Within PBE0-D4//rev-vdW-DF2, solid C4H16B2N2 (SMILES C[N+]1(C)[BH2-][N+](C)(C)[BH2-]1) (molecular crystal, space group P-1, 1 formula unit per primitive cell) (remark: the same calculation in rev-vdW-DF2 missed its lab check on differences between like compounds) is found to have an energy of sublimation in the static-lattice approximation of 62.6 kJ/mol, a molar sublimation enthalpy Δ_subH_m(298 K) of 57.5 kJ/mol and a change in D4 dispersion energy on sublimation (static, gas minus crystal) of 59.2 kJ/mol.
Within transition-state theory on r2SCAN+rVV10, tetrakis(dimethylamido)hafnium adsorbed on a full inhibitor layer of benzenethiol (bound by PhSH → C6H5* + S* + ½ H2; 2.0 per nm²) on clean W(110) (1.48 nm² surface unit cell) (remark: not checked against measurements; with estimated vibrations) is found to have an E$_{a}$(molecular desorption, 250 °C) in the Arrhenius rate law of 0.89 eV, a log10 of the pre-exponential for desorption of the adsorbed molecule without reaction, in s⁻¹, at 250 °C of 19.1, a log10 k$_{des}$ (k$_{des}$ in s⁻¹) for desorption of the intact molecule at 150 °C of 8.4, a log10 k$_{des}$ (k$_{des}$ in s⁻¹) for desorption of the intact molecule at 250 °C of 10.5 and a log10 k$_{des}$ (k$_{des}$ in s⁻¹) for desorption of the intact molecule at 350 °C of 11.8.
Within ωB97X-D3(BJ), gaseous HfF4(NHMe2) (name: (dimethylamine)tetrafluorohafnium) is found to have a vibrational zero-point energy of 2.834 eV.
Within r²SCAN, an O atom (bonded to 4 In; 2.84 Å from the defect) at interstitial H (charge -1; as H on metal; nearest metals In at 2.0 Å, In at 2.0 Å, In at 2.8 Å, In at 2.9 Å and In at 3.0 Å) in amorphous mixed oxide of indium, gallium and zinc in the atomic proportions 3:1:1 (remark: not checked against measurements; a learned potential made the glass; usually not the lowest form at this charge; includes a lasting rearrangement of the glass; without the cell's charged background, about 0.2 eV higher per unit of positive charge; with the core hole its sign may differ) is found to have an O 1s binding energy shift in the initial-state approximation, relative to the O mean in the pristine film of -0.17 eV and a defect-induced initial-state shift in the O 1s binding energy of the same atom of 0.04 eV.